rhombohedral AgAlSSe (space group R3m, #160), arsenic atom occupying a selenium lattice site, at a (0001) biaxial strain of +3% (ordered structure's axes), site fraction 1/7 by DFT (LDA) => calculated gap between filled and empty levels 0.000 eV
rock salt InN, sulfur atom occupying a nitrogen lattice site, on 1 of 16 sublattice sites by DFT-PBE => calculated gap between filled and empty levels 0.000 eV